| compound | space group | system | method | calculated band-gap energy [eV] | expt. |
|---|---|---|---|---|---|
| ordered In0.8Ga0.2P | I-4, tetragonal | ε = -4.5% along [100], all other strain components zero | hybrid DFT (HSE06) | 1.67 | unstrained In0.8Ga0.2P (alloy, F-43m): band gap 1.54 eV (single crystal, 300 K, direct, absorption) |